DFT results

cubic scandium sesquioxide, Co_i
functional: DD-RSH-CAM
r_min(Co–O), charge state q = +5: 1.86 Å
r_min(Co–O), charge state q = +3: 1.91 Å
r_min(Co–O), charge state q = +2: 2.08 Å
r_min(Co–O), charge state q = +1: 2.15 Å
r_min(Co–O), charge state q = 0: 2.10 Å
r_min(Co–O), charge state q = -1: 1.92 Å